Crystal; Symmetry; Functional; Logarithmic volume derivative of the magnetic moment; Bulk modulus of elasticity [GPa]
SrCa3Au; Cm; r2SCAN meta-GGA; -0.44; 20.5
shandite-type Rh3Sn2S2; -; r2SCAN meta-GGA; 3.89; 117
Mg3MnRh4; Pmmm; r2SCAN meta-GGA; 0.60; 138
Sr2MnPd3Ge4; P-4m2; r2SCAN meta-GGA; 0.46; 84.7